* SiH2N(C(CH3)(NCH3))(CH3)* → Me-amd* + SiH2* on the Ru(10-11) surface, Me-amd: N,N'-dimethylacetamidinate: optB88-vdW//rev-vdW-DF2 (remark: the same calculation in rev-vdW-DF2 missed its lab check) activation barrier from the adsorbed reactant 0.59 eV